Calculated properties

| formula | symmetry | system | method | remark | result |
|---|---|---|---|---|---|
| free-standing (101) slab of tetragonal (P42/nmc) Hf0.5Zr0.5O2 with 5 cation layers | - | 3.6 x 3.6 x 5.2 Å reference cell for hkl, interleaved Hf and Zr planes, uncovered surfaces | LDA on r2SCAN+rVV10 geometries | not checked against measurements; it may have no barrier to the lower form; only metastable | surface energy σ (mean of both faces) 1.4 J m⁻²; excess energy over the monoclinic bulk crystal (space group P21/c) 491.0 meV per cation; vacuum-level difference ΔE_vac between the two sides (absolute value) 0.01 eV |
| amorphous In2O3 | - | O atom (bonded to 4 In; 3.57 Å from the defect) at interstitial H (charge -1; as a hydroxyl; nearest metals In at 2.5 Å, In at 2.6 Å, In at 2.8 Å, In at 2.9 Å and In at 3.0 Å) | LAK on r2SCAN geometries | such values missed their lab check; a learned potential made the glass; it may ionize in a larger cell; metals trap two of the electrons, and in HSE06 such forms are almost never as stable as charge +1; includes a lasting rearrangement of the glass | ¹⁷O NMR quadrupolar coupling parameter C_Q 1.05 MHz |
| gallium zinc oxide (amorphous, 2 Ga per 1 Zn) | - | O atom (bonded to 3 Ga; 3.87 Å from the defect) at interstitial H (charge +1; as a hydroxyl; nearest metals Ga at 2.4 Å, Zn at 2.5 Å, Zn at 2.6 Å, Ga at 2.8 Å and Ga at 3.1 Å) | DFT (r2SCAN) | such values missed their lab check; a learned potential made the glass | ¹⁷O NMR quadrupolar coupling parameter C_Q 6.34 MHz; quadrupolar asymmetry 0.22 |
| clean GaN(10-10) | - | ordered monolayer of the amine C6H7N (R-NH2 → RNH2*, R = phenyl), 2.43 molecules/nm², 2 per cell | BEEF-vdW on rev-vdW-DF2 geometries | this kind of calculation missed its lab check; such changes were mostly too negative; protons moved, so the layer isn't quite the equation's product | change in work function after coating, taken as the vacuum-level step with band bending neglected -0.95 eV |
| Ta4N3 | I4/mmm | migration of the rhenium interstitial, NaCl-derived structure with ordered structural vacancies | optB86b-vdW on r2SCAN geometries | not checked against measurements | 3D migration barrier 2.76 eV; transition-state solution energy of Re, highest saddle, vs. elemental bulk Re 10.75 eV |
| hydroxylated α-cristobalite SiO2(101) (single silanols, 4.9 OH/nm²) | - | O atom (in a molecule with no bond to the surface; bonded to B and C; accepting an H bond from O; one of 3 alike) of intact adsorbed B(OEt)3, at a coverage of 0.61/nm² | r2SCAN ΔSCF on r2SCAN+rVV10 geometries | not checked against measurements | core-level O 1s binding-energy shift (relative to O bonded to B and C in gaseous B(OEt)3) 0.87 eV; initial-state part of the O 1s shift (relative to O bonded to B and C in gaseous B(OEt)3) 1.58 eV; final-state (screening) part of the O 1s shift (relative to O bonded to B and C in gaseous B(OEt)3) -0.71 eV |
| hydroxyl-covered (0001) face of alpha-Al2O3 with 15.3 bridged OH groups/nm² | - | band of the umbrella of CH3 bonded to Si (2 modes per cell) at the reacting site after the step O-H* + O-SiMe2(NMe2)* → (O)2SiMe2* + HNMe2 (earlier: SiMe2(NMe2)2 binds at O-H and loses NMe2 as HNMe2), cell area 1.4 nm² | rev-vdW-DF2 | not checked against measurements; the product may have lower forms | integrated IR absorption intensity per cell, polarised along the surface normal 30 km/mol |
| HfSiO4 | I4_1/amd | fluorine-on-oxygen substitution complexed with a silicon-on-hafnium antisite (F(O)–Si(Hf)), charge +1, atom: Si with 5 O at 1.70 to 1.99 Å and 1 Si at 2.55 Å, part of the defect | DFT (r2SCAN) | - | net Bader charge on Si in the ground state 3.20 e; Si Bader charge variation ΔQ with respect to the perfect lattice 0.01 e |
| monoclinic ZrO2 | P21/c | Cl on O's site next to a vacancy of O, charge +2, spin 1/2, on the O site with 3 Zr at a mean 2.09 Å and the O site with 3 Zr at a mean 2.09 Å, about C1 symmetry, nucleus: Zr with 6 O at 2.03 to 2.29 Å and 1 Cl at 2.55 Å, 6.07 Å from the atom with the most spin | hybrid DFT (HSE06) | hardly checked against measurements for such a metal; much of the isotropic part may be the PAW potential's error; the isotropic part is numerically unsure by about 3 MHz; the orbital term is left out, and may be large; the isotropic part lacks core polarization | A(⁹¹Zr) principal value (smallest in magnitude) -10.2 MHz; zirconium-91 principal hyperfine coupling (intermediate in magnitude) -10.4 MHz; zirconium-91 principal hyperfine coupling (largest in magnitude) -15.0 MHz |
| the reaction Mo(PhEt)* + O* → Mo* + cyclo[C(CH2CH3)(O)CHCHCHCHCH]* on Mo(321) | - | PhEt: ethylbenzene | harmonic transition-state theory on optB88-vdW//rev-vdW-DF2 | the same calculation in rev-vdW-DF2 missed its lab check on barriers; an adsorbate's ring lies on the surface, and has nearly left its metal; the saddle is only one stage's, and another may be higher; the barrier may be too low, as DFT didn't follow the whole path; DFT didn't follow the whole path | log10 of the forward rate constant in s⁻¹ at 200 °C, per site at unit coverages -13.1; log10 of the forward rate constant in s⁻¹ at 300 °C, per site at unit coverages -8.6; log10 of the forward rate constant in s⁻¹ at 400 °C, per site at unit coverages -5.4 |
| amorphous TiSi2O6 network | - | one Ne atom, at one cell's bottleneck, in a ring of 3 Ti, 4 Si and 7 O atoms, centred 2.04 Å from the nearest atom of the undisturbed glass, closest contact Ne to O 2.32 Å, at the transition state | r2SCAN+rVV10 | a learned potential made the glass | Bader atomic charge Q(Ne) -0.03 e; largest single-atom displacement of the glass network 0.32 Å; energy cost of deforming the glass 0.16 eV |
| Al2O3 layer on the (0001) surface of Al0.25Ga0.75N | - | O atom (bonded to 3 Al at 1.71 to 1.86 Å; 5.0 Å from the defect's centre; 5.1 Å into the amorphous Al2O3 from the interface at the Ga face (0001) of Al0.25Ga0.75N) at an O vacancy (charge 0; 3.6 Å into the amorphous Al2O3 from the interface at the Ga face (0001) of Al0.25Ga0.75N) in a stack | r2SCAN ΔSCF on HSE06 geometries | atoms' shifts narrowly missed their lab check; one small model of the interface; the glass has partly ordered | O 1s core-level shift with respect to the mean binding energy in the interior of a-Al2O3 without the defect -0.47 eV |